compound & symmetry & theory & result \\
\hline
Ce1 Ge1 H1 Pd1 & P4/nmm, #129 & r²SCAN & n(Ce 5d) per atom summed over filled states 2.1; occupied Ce 5d band centre relative to EF -2.94 eV; n(Ce 4f) per atom summed over filled states 1.1; occupied Ce 4f band centre relative to EF -0.40 eV; n(Pd 4d) per atom summed over filled states 9.2; occupied Pd 4d band centre relative to EF -3.51 eV \\
Ir1 Si1 U1 & Pnma, #62 & r²SCAN & n(Si 3p) per atom summed over filled states 2.6; occupied Si 3p band centre relative to EF -3.60 eV \\
Cd3 Sc1 & P6_3/mmc, #194 & r²SCAN & n(Sc 3d) per atom summed over filled states 2.3; occupied Sc 3d band centre relative to EF -1.38 eV; n(Cd 4d) per atom summed over filled states 10; occupied Cd 4d band centre relative to EF -9.20 eV \\
Pd5 Ta1 & Cmmm, #65 & r²SCAN & n(Ta 5d) per atom summed over filled states 3.6; occupied Ta 5d band centre relative to EF -3.65 eV; n(Pd 4d) per atom summed over filled states 9.3; occupied Pd 4d band centre relative to EF -3.25 eV \\
Cu2 Mg1 O4 & I4_1/a, #88 & r²SCAN & n(Cu 3d) per atom summed over filled states 9.0; occupied Cu 3d band centre relative to the VBM -3.01 eV; n(O 2p) per atom summed over filled states 5.0; occupied O 2p band centre relative to the VBM -2.77 eV \\
Mg6 Pd1 Sn1 & P4/mmm, #123 & r²SCAN & n(Pd 4d) per atom summed over filled states 9.7; occupied Pd 4d band centre relative to EF -3.16 eV; n(Sn 5s) per atom summed over filled states 1.8; occupied Sn 5s band centre relative to EF -7.53 eV; n(Sn 5p) per atom summed over filled states 4.2; occupied Sn 5p band centre relative to EF -2.77 eV \\
Br6 Ca2 Sn1 & P-31m, #162 & r²SCAN+rVV10 & n(Sn 5s) per atom summed over filled states 2.0; occupied Sn 5s band centre relative to the VBM -4.97 eV; n(Sn 5p) per atom summed over filled states 1.5; n(Br 4p) per atom summed over filled states 5.6; occupied Br 4p band centre relative to the VBM -2.39 eV \\
Co1 Fe2 Zn1 & P4/mmm, #123 & r²SCAN & n(Fe 3d) per atom summed over filled states 6.8; occupied Fe 3d band centre relative to EF -2.80 eV; n(Co 3d) per atom summed over filled states 7.8; occupied Co 3d band centre relative to EF -2.69 eV; n(Zn 3d) per atom summed over filled states 9.9; occupied Zn 3d band centre relative to EF -7.61 eV \\